Computed values

| compound | space group | system | method | remark | result |
|---|---|---|---|---|---|
| Y5SiSe4 | I4/m | - | MACE-MPA-0 (machine-learned potential) | - | elastic constant C44 30.17 GPa; Poisson's ratio (Hill average) 0.247; longitudinal speed of sound in a polycrystal 4.871 km/s; transverse speed of sound in a polycrystal 2.823 km/s; elastic Debye temperature 322.0 K |
| InB3N4 | P3m1 | neutral B interstitial, 32-atom cell, from the pure elements | LDA | doubtful: it includes the strain energy of another functional's geometry | formation energy -0.1 eV |
| half-Heusler ScNiBi | F-43m | substitutional Sb impurity at the Bi site (Sb(Bi)), 1 in 8 | r2SCAN | - | lattice constant a 6.193 Å; mean distance from the doped site to its 4 nearest neighbours 2.629 Å; change in volume per atom -0.804 % |
| LiGeBiTe3 | P3m1 | (11-20) surface, 4.3 Å film | PBEsol | - | calculated band gap 1.1 eV |
| In7P2As2Sb3 | P1 | - | PBEsol+D3 | - | calculated gap between filled and empty levels 0.000 eV |
| Sc4IrNiCu2 | R-3m | - | BEEF-vdW | - | density of states within about 0.4 eV of the Fermi level 0.706 states/eV per atom |
| CrRu3 | Pmmn | (001) surface, 13.8 Å film | r2SCAN | - | work function 4.7 eV |
| Hf2VSnSe8 | P2/m | 2D sheet, 2 layers | r2SCAN+D3(BJ) | not the ground state; doubtful | largest spin moment on one atom 1.203 μB |
| CaIrAl5Ga | P4mm | - | PBEsol | - | density of states within about 0.4 eV of the Fermi level 0.349 states/eV per atom; energy of mixing from CaIrGa6 and CaIrAl6 in the P4/mmm structure -63.72 meV/atom |
| InGa4N5 | Imm2 | substitutional As impurity at the N site (As(N)) (next to 2 Ga and 2 In), 1 in 15 | PBEsol | - | substitution energy 2.5 eV |
| zinc metasilicate(100) surface | Pnma | 9.8 Å film | PBEsol | - | surface energy 1.2 J/m² |
| Ti2RuSi2(100) surface | P4/mbm | 6.1 Å film | r2SCAN | - | work function 4.3 eV |